DFT results

Within rVV10, a nanosheet of monoclinic In4S2Se3Te (Pm) (1L nanosheet) is found to have a cleaving energy of 0.3 J/m2.

A nanosheet of trigonal Hf2SnSe6 (P-31m) (thickness of 3 layers) was studied in rVV10, where its cleaving energy equals 0.4 J/m2.

A nanosheet of monoclinic Bi2Sb2S3Te3 (P2/m) (1L nanosheet) was studied in HSE06+D3, where its cleaving energy equals 0.2 J/m2.

A nanosheet of rhombohedral Li2SeI6 (R-3) (thickness of 3 layers) was studied in HSE06+D3, where its cleaving energy equals 0.1 J/m2.

A nanosheet of monoclinic Ca2MnBr6 (C2/m) (1L nanosheet) was studied in r2SCAN+rVV10, where its cleaving energy equals 0.2 J/m2.

Within rVV10, a nanosheet of monoclinic HfTiSe2Te2 (Cm) (thickness of 2 layers) is found to have a cleaving energy of 0.4 J/m2.

A nanosheet of monoclinic AgCrP2S6 (P2/c) (1L nanosheet) was studied in rVV10 (remark: not the ground state), where its cleaving energy equals 0.3 J/m2.

Within optB88-vdW, a nanosheet of monoclinic PdNb2Te6 (C2/m) (1L nanosheet) is found to have a cleaving energy of 0.4 J/m2.